Simulation summary

Task: estimate the G0W0 with the Bethe-Salpeter equation (from r²SCAN) result for AsO₃Y [R3m, no. 160] (remark: estimated for the indirect exciton, with the direct one at 5.77 eV).
Answer: computed G0W0+BSE optical gap 5.58 eV